Computed values

Formula; Case; Theory; Result
monoclinic HfO2; cobalt interstitial defect (Co_i), charge -1; DFT (r2SCAN); Bader charge on a single Hf atom at 4.8 Å from the defect centre 2.64 e
hexagonal La2O3; aluminum–hafnium complex (Al_La–Hf_La), charge -1, atom: Hf with 5 O at 2.04 to 2.34 Å and 1 Al at 3.14 Å, part of the defect; DFT (r2SCAN); QTAIM atomic charge of Hf in the ground state 1.88 e